DFT results

compound	space group	case	method	remark	formation energy [eV per atom]
VTiC2	R-3m	-	AM05	doubtful: it includes the strain energy of another functional's geometry	-0.7
NbWAlC	P63mc	-	GGA-PBEsol	-	-0.3
GaSe	-	sheet	PBE+D3(BJ)	-	-0.5
Fe2CoNiB4	Pmc21	(2,2) superlattice	GGA-PBEsol	-	-0.4
Ga2CO	R3m	-	optB88-vdW	doubtful: it includes the strain energy of another functional's geometry	-0.6
ordered MgCu2Sn0.5Si0.5	P-6m2	(1,1) superlattice	GGA-PBEsol	doubtful: it includes the strain energy of another functional's geometry	0.0
ZrTaGe2	Pmmm	-	MS2	doubtful: it includes the strain energy of another functional's geometry	-0.4
ScAlIn2N4	P2/c	2 + 2 superlattice	GGA-PBE	-	-0.5
Au2Bi2PNCl2	R3m	(2,2) superlattice	rVV10	-	0.2
ordered Si0.5Ge0.5C3	P-4m2	(2,2) superlattice	PBEsol+D3	-	0.6
Al2LaSbO6	P4/mmm	(2,2) superlattice	GGA-PBEsol	-	-2.7
ordered Sr0.5Ba0.5Hf0.5Zr0.5O3	P4mm	(1,1) superlattice	r²SCAN	-	-3.7